Simulation summary

compound & symmetry & system & theory & remark & result \\
\hline
monoclinic HfO2 & P21/c & N on O's site next to Ta on Hf's site, on the O site with 3 Hf neighbours at a mean 2.08 Å, net spin 1 μB at charge +3 and 0 μB at charge +2, in a metastable form at charge +2 & HISS & one charge is never the lowest (negative U); the pair isn't bound at some charges & mass-weighted displacement ΔQ between the charge states (+3/+2) 2.95 amu^½ Å; largest displacement of an atom between the charge states (+3/+2) 0.15 Å \\
amorphous SiO2 with 4.1 OH/nm² & - & band of the O-H stretch of hydrogen-bonded OH bonded to Hf and Si (one mode per cell) at the reacting site before the step O-H* + O-HfI3* → (O)2HfI2* + HI (earlier: HfI4 binds at O-H and loses I as HI), 1.5 nm² per periodic cell & r2SCAN+rVV10 & not checked against measurements; one small patch, and a learned potential made the glass & infrared intensity (per cell, field normal to the surface) 130 km/mol \\